Simulation summary

[PBE] InGaO3 (P63/mmc, No. 194), P atom occupying an O lattice site (PO) (3-fold site), site fraction 1/18: a = 3.440 Å, unit-cell parameter c = 12.26 Å, average distance from the dopant site to its 3 nearest neighbors = 2.229 Å, volume change per atom = 4.585 %
[PBE] HfTiO4 (I-4m2), (100) surface, 7.8 Å film: surface energy γ = 0.64 J/m²
[SevenNet-0 (machine-learned potential)] Li5CuCl6 (P3m1, No. 156), neutral missing Li atom (VLi) (site 3 of 5), pure-element reservoirs, 36-atom supercell: ΔEf = 2.93 eV
[optB88-vdW] ZnTiSb2 (R3m, No. 160), two-dimensional (2D) nanosheet, 1 ML (remark: doubtful: it includes the strain energy of another functional's geometry): formation enthalpy = 0.06 eV per atom
[mBJ] Cd5ZnSe6 (R3, No. 146): calculated largest spacing between adjacent energy levels near the Fermi level = 2.108 eV, calculated energy gap between occupied and unoccupied states = 2.108 eV
[TPSS] KBBF (KBe2BO3F2) (R32, No. 155), Ge atom occupying a B lattice site (GeB), site fraction 1/4: cell spin magnetic moment = 1 μ_B, maximum site-projected spin moment = 0.339 μ_B
[vdW-DF-cx] hexagonal La2O3(001) slab (P-3m1, No. 164), 12.1-Å-thick slab: ionization potential (IP) = 5.45 eV
[MACE-MPA-0+D3(BJ) (machine-learned potential)] In4GaSbAs4 (Imm2, No. 44): speed of sound (longitudinal, polycrystalline) = 3.905 km s⁻¹, aggregate shear-wave velocity VS = 1.970 km s⁻¹, θD from elastic constants = 215.0 K
[PBE] Ag2CuSn (Pmmn), (100) surface, 9.4 Å film: surface energy γ = 0.61 J/m²
[r2SCAN+D3(BJ)-ATM] BP(11-20) slab (R-3m, No. 166), 6.4-Å-thick slab: ionization potential (IP) = 5.38 eV
[r²SCAN] ordered AlP0.75As0.25(010) slab (Cm, No. 8), 7.9-Å-thick slab: ionization potential (IP) = 5.93 eV
[r²SCAN] hcp Ag, substitutional Si atom (SiAg), site fraction 1/36 (remark: doubtful): substitutional energy = 0.64 eV
[GFN1-xTB (tight binding)] NbW2MoS8 (P-6m2), As substituting for S (site 1 of 4), 1 in 24: near-Fermi-level density of states (DOS, window half-width ≈ 0.4 eV) = 0.352 states/eV per atom
[r²SCAN] TiHf2NbO8 (C2/m, No. 12): formation enthalpy = -3.37 eV per atom
[r²SCAN] VCoSi, thin film exposing the (110) face, ~12 Å thick, indexed on the ordered crystal's axes: ionization potential (IP) = 4.46 eV
[rev-vdW-DF2] Zn2Al5 (C2/m, No. 12): near-Fermi-level density of states (DOS, window half-width ≈ 0.2 eV) = 0.379 states/eV per atom
[HSE06@PBE] Ca2NI(11-20) slab (R-3m, No. 166), 3.8-Å-thick slab: calculated minimum vertical band gap = 2.270 eV
[MACE-MPA-0 (machine-learned potential)] NiSePS2 (C2, No. 5) (remark: doubtful: it includes the strain energy of another functional's geometry): formation enthalpy = -0.16 eV per atom
[SevenNet-l3i5 (machine-learned potential)] wurtzite Si0.5Ge0.5 (P63mc, No. 186): formation enthalpy = 0.04 eV per atom
[PBE] ordered AlSb0.75As0.25 (P-43m, No. 215): orientationally averaged effective hole mass (harmonic average) = 0.166 m₀, arithmetic mean of the Voigt and Reuss shear moduli = 30.85 GPa, Hill Young's modulus EH = 77.51 GPa, frequency of the highest optical mode at Γ in the computed cell = 341.6 cm-1, mixing enthalpy with respect to F-43m AlSb and F-43m AlAs = 23.81 meV/atom
[WC] Re(0001) slab (P63/mmc, No. 194), 11.2-Å-thick slab: calculated band-gap energy = 0.00 eV; vs experimental value: bulk Re (phase not stated): band gap = 0 eV (a metal, no gap)
[PBEsol] NbWC (P3m1), Fe substituting for W, 1 in 9: near-Fermi-level density of states (DOS, window half-width ≈ 0.4 eV) = 0.429 states/eV per atom, spin polarization near the Fermi level = -0.15 %, cell spin magnetic moment = 1.102 μ_B, maximum site-projected spin moment = 1.196 μ_B
[rev-vdW-DF2] Hg5S3Te2 (Cm), neutral S vacancy (site 2 of 3), 30-atom cell, from the pure elements (remark: doubtful: it includes the strain energy of another functional's geometry): ΔEf = 0.97 eV
[PBEsol] Na3SbO4 (P2/c, No. 13): Na–neighbour distance averaged over the 2 closest atoms = 2.300 Å
[PBEsol] RbKAl2F8 (Cmmm, No. 65): mass density = 3.402 g/cm³, mean nearest-neighbour distance = 1.978 Å, a = 7.191 Å, b = 7.191 Å, unit-cell parameter c = 6.240 Å, K–neighbour distance averaged over the 8 closest atoms = 2.876 Å
[PBEsol] Sn3PbS4 (Pm-3m, No. 221): frequency of the highest optical mode at Γ in the computed cell = 154.8 cm-1
[HSE06@PBE] GaAlSbBi, (11-20) film, about 9 Å thick (on the ordered crystal's own axes), with As for the outermost Bi: ionization potential (IP) = 4.94 eV
[optB88-vdW] WPt(110) slab (P4/mmm, No. 123), 11.6-Å-thick slab: work function φ = 4.94 eV
[HSE06] InN(10-10) slab, 9.3-Å-thick slab: electron affinity = 4.66 eV; vs experimental value: InN (P63mc): electron affinity = 5.8 eV (approximate value)
[LDA] Pt2Si (P-62m), (10-10) surface, 22.5 Å film: work function φ = 5.21 eV; vs experimental value: Pt2Si (I4/mmm): work function = 5.6 eV (approximate mid-value of reported values)
[PET-MAD-S 1.6+D3(BJ) (machine-learned potential)] BVS4 (I-4, No. 82): average volume per atom = 20.1 Å^3/atom
[PBEsol] MgZnSn2O6 (R3, No. 146), Bi atom occupying a Zn lattice site (BiZn), site fraction 1/4: substitutional energy = 2.38 eV